Compound & Space group & System & Functional & Remark & Result \\
\hline
hexagonal K6MgO4 (potassium magnesium oxide) & P63mc & free holes & HSE06 with spin–orbit coupling & - & S at carrier concentration 1e+18 cm⁻³ and T = 900 K 805 μV K⁻¹; S at carrier concentration 1e+19 cm⁻³ and T = 900 K 607 μV K⁻¹; S at carrier concentration 1e+20 cm⁻³ and T = 900 K 409 μV K⁻¹; S at carrier concentration 1e+21 cm⁻³ and T = 900 K 216 μV K⁻¹ \\
rhombohedral Ba3LaIrO6 (barium lanthanum iridium oxide) & R-3c & free holes & r2SCAN with spin–orbit coupling & The holes are so heavy that they may hop rather than move in bands, which the calculation assumes & S at carrier concentration 1e+18 cm⁻³ and T = 900 K 784 μV K⁻¹; S at carrier concentration 1e+19 cm⁻³ and T = 900 K 593 μV K⁻¹; S at carrier concentration 1e+20 cm⁻³ and T = 900 K 394 μV K⁻¹; S at carrier concentration 1e+21 cm⁻³ and T = 900 K 190 μV K⁻¹ \\
monoclinic AgTeSe3 & C2/m & conduction-band electrons & r2SCAN with spin–orbit coupling & The undoped crystal's own electrons and holes change the coefficient by 10 μV/K or more up to 10²⁰ per cm³ at 300 K, up to 10²⁰ at 600 K and up to 10²⁰ at 900 K, and the second set's often at heavier doping and lower temperature too. Those values hang on the overlap, and on giving electrons and holes the same relaxation time. r2SCAN can close a real gap. HSE06 gives these bands a gap of 0.16 eV & S at carrier concentration 1e+18 cm⁻³ and T = 900 K -39 μV K⁻¹; S at carrier concentration 1e+19 cm⁻³ and T = 900 K -41 μV K⁻¹; S at carrier concentration 1e+20 cm⁻³ and T = 900 K -58 μV K⁻¹; S at carrier concentration 1e+21 cm⁻³ and T = 900 K -58 μV K⁻¹ \\
cubic ordered Mg0.75Zn0.25Se & P-43m & free holes & r2SCAN with spin–orbit coupling & - & S at carrier concentration 1e+18 cm⁻³ and T = 900 K 748 μV K⁻¹; S at carrier concentration 1e+19 cm⁻³ and T = 900 K 550 μV K⁻¹; S at carrier concentration 1e+20 cm⁻³ and T = 900 K 354 μV K⁻¹; S at carrier concentration 1e+21 cm⁻³ and T = 900 K 176 μV K⁻¹ \\
InSb3S6 & P21/m & electrons & HSE06 with spin–orbit coupling & - & S at carrier concentration 1e+18 cm⁻³ and T = 900 K -630 μV K⁻¹; S at carrier concentration 1e+19 cm⁻³ and T = 900 K -432 μV K⁻¹; S at carrier concentration 1e+20 cm⁻³ and T = 900 K -235 μV K⁻¹; S at carrier concentration 1e+21 cm⁻³ and T = 900 K -93 μV K⁻¹ \\
Cu3NbTe3Se & R3m & holes & HSE06 with spin–orbit coupling & - & S at carrier concentration 1e+18 cm⁻³ and T = 900 K 554 μV K⁻¹; S at carrier concentration 1e+19 cm⁻³ and T = 900 K 359 μV K⁻¹; S at carrier concentration 1e+20 cm⁻³ and T = 900 K 190 μV K⁻¹; S at carrier concentration 1e+21 cm⁻³ and T = 900 K 100 μV K⁻¹ \\
monoclinic MgP2O6 & C2/c & conduction-band electrons & HSE06 with spin–orbit coupling & - & S at carrier concentration 1e+18 cm⁻³ and T = 900 K -549 μV K⁻¹; S at carrier concentration 1e+19 cm⁻³ and T = 900 K -352 μV K⁻¹; S at carrier concentration 1e+20 cm⁻³ and T = 900 K -168 μV K⁻¹ \\
Sr2PbO4 & Pbam & holes & HSE06 with spin–orbit coupling & - & S at carrier concentration 1e+18 cm⁻³ and T = 900 K 817 μV K⁻¹; S at carrier concentration 1e+19 cm⁻³ and T = 900 K 618 μV K⁻¹; S at carrier concentration 1e+20 cm⁻³ and T = 900 K 420 μV K⁻¹; S at carrier concentration 1e+21 cm⁻³ and T = 900 K 227 μV K⁻¹ \\